r2SCAN+D3(BJ) gives AlMg<sub>2</sub>NaS<sub>4</sub> [I-42m] (+2.4% biaxial strain in the (100) plane, other dimensions held) (remark: without LO-TO splitting) a highest zone-center phonon frequency of 429 cm-1.
hybrid DFT (HSE06) predicts that Mg<sub>3</sub>BeTeS<sub>3</sub> [R3m] (remark: without LO-TO splitting) has a highest zone-center phonon frequency of 482 cm-1.
DFT (r2SCAN) gives CdThNAs [R-3m] (remark: without LO-TO splitting) a highest zone-center phonon frequency of 537 cm-1.
hybrid DFT (HSE06) gives CuZr<sub>2</sub>Hf [P4/mmm] (+0.8% biaxial strain in the (001) plane) (remark: without LO-TO splitting) a highest zone-center phonon frequency of 169 cm-1.
MACE-MPA-0 (machine-learned potential) predicts that Ba2NiCu [Amm2] (remark: doubtful: it relaxed to a cell whose proportions differ from the given one's by over 8%; without LO-TO splitting) has a highest zone-center phonon frequency of 190 cm-1.
DFT (PBEsol) predicts that Co<sub>3</sub>YB<sub>2</sub> [P6/mmm] (at 10 GPa) (remark: without LO-TO splitting) has a highest zone-center phonon frequency of 668 cm-1.
r2SCAN+D3(BJ)-ATM predicts that YAlV2O8 [I-4] (remark: without LO-TO splitting) has a highest zone-center phonon frequency of 862 cm-1.
MACE-MPA-0 (machine-learned potential) gives Pt<sub>3</sub>Ti [I4/mmm] (remark: without LO-TO splitting) a highest zone-center phonon frequency of 182 cm-1.